clean Ge(001)-2×1, reaction H2S(g) → SH* + H* (dissociative adsorption) at neighbouring atoms of two dimers in one row (bare Ge and bare Ge), 2.56 nm² cell; r2SCAN+rVV10 (remark: not checked against measurements); ΔE_ads before reaction (negative if bound) -0.79 eV; ΔE_rxn from the separated reactants to the product -1.52 eV
β-Si3N4(0001) with a mixed termination of 6.0 OH nm⁻² and 6.0 NH nm⁻², etch step (*N)2(*NH)Si(OH) + HF(g) → (*N)2(*NH)SiF + H2O(g) (HF replacing OH), A_cell = 1.50 nm²; rev-vdW-DF2//r2SCAN+rVV10 (remark: not checked against measurements; the surface is metastable, as it has a lower form); energy of adsorption before reaction (negative = favourable) -0.54 eV; reaction energy ΔEr (free reactants → free products) -0.28 eV
bare 4H-SiC(11-20) surface, etch step CH2F2(g) → CH2 (on 1 Si) + 2 F (each on 1 Si) (CH2F2 breaking its C-F bond), 1.07 nm² slab cell; r2SCAN+rVV10 (remark: not checked against measurements); adsorption energy of the reactant in the initial state, negative when bound -0.62 eV
clean (10-10) facet of wurtzite-structure ZnO, ligand transfer O* + CH3COCl → O-CO(CH3)* + Cl*, which hands Cl to a top Zn atom (originally bonded to 3 O), 1.34 nm² slab cell; r2SCAN+rVV10 (remark: not checked against measurements); adsorption energy of the reactant in the initial state, negative when bound -1.02 eV; ΔE from the separated reactants to the product -2.97 eV; reaction energy from the separated reactants to the product, at the best site found -3.07 eV
α-cristobalite SiO2(101) with 4.9 F per nm², ligand transfer F* + Si(CH3)3(OCH3) → OCH3* + SiF(CH3)3, which hands OCH3 to a top Si atom (originally bonded to 3 O and 1 F), 1.63 nm² cell; HSE06-D3(BJ)//r2SCAN+rVV10 (remark: not checked against measurements); adsorption energy of the reactant in the initial state, negative when bound -0.49 eV; reaction energy ΔE = E(separated products) − E(separated reactants) -0.29 eV; ΔE_rxn (separated reactants → adsorbed products, before desorption) -0.64 eV; E_des(product) 0.35 eV
otherwise hydrogen-terminated Si(110) surface, reaction SiH3CH3(g) → SiH2CH3* + H* (dissociative adsorption) at two top atoms that face each other across a trough (bare Si and bare Si), in-plane supercell area 1.25 nm²; r2SCAN+rVV10 (remark: not checked against measurements); ΔE_ads before reaction (negative if bound) -0.25 eV; ΔE_rxn from the separated reactants to the product -2.40 eV
GaN(10-10) at zero adsorbate coverage, etch step *GaCl + Cl2(g) → *GaCl-Cl + Cl (on 1 N), where Cl is shared with Ga (Cl2 splitting its Cl-Cl bond; once the site has reacted with 1 Cl2), 0.99 nm² slab cell; RPBE//r2SCAN+rVV10 (remark: not checked against measurements); adsorption energy of the reactant in the initial state, negative when bound -0.23 eV
hydroxylated β-Ga2O3(010) with a terminal-OH coverage of 5.8 per nm² and a bridging-OH coverage of 5.8 per nm², reaction O-H* + Ga(NEt2)3 → O-Ga(NEt2)2* + HNEt2 (first ligand exchange), in-plane supercell area 1.37 nm²; r2SCAN+rVV10 (remark: not checked against measurements); ΔE_ads before reaction (negative if bound) -1.84 eV; reaction energy for the lowest-energy site found, between separated reactants and separated products -1.90 eV; ΔE_rxn from the separated reactants to the adsorbed products, prior to desorption -1.74 eV